W₃Si₅Ge (C2, #5) / r²SCAN / density 10.35 g/cm³ / mean distance to the nearest neighbour 2.563 Å / lattice constant a 4.622 Å / lattice constant b 7.990 Å / lattice constant c 6.644 Å / β of the conventional cell 90.30 °
Ga4Al2N3AsP2 (R3) / r²SCAN / density 4.535 g/cm³ / mean distance to the nearest neighbour 2.074 Å / lattice constant a 6.072 Å / lattice constant c 17.61 Å / mean distance from P to its 4 nearest neighbours 2.282 Å / mean distance from As to its 4 nearest neighbours 2.337 Å
ZrTiO₄ (Pmc2₁, #26) / r²SCAN / density 4.330 g/cm³ / mean distance to the nearest neighbour 1.983 Å / lattice constant a 3.133 Å / lattice constant b 5.032 Å / lattice constant c 9.883 Å / mean distance from Ti to its 6 nearest neighbours 1.989 Å; vs experimental value: ZrTiO4 (orthorhombic, Pbcn): density = 5.15 g/cm³ (theoretical density from unit cell)
Mo₃WSe₄S₄ (Cm, #8) / r2SCAN+D3(BJ) / density 6.573 g/cm³ / mean distance to the nearest neighbour 2.439 Å / lattice constant a 26.10 Å / lattice constant b 3.234 Å / lattice constant c 5.590 Å / β of the conventional cell 101.2 °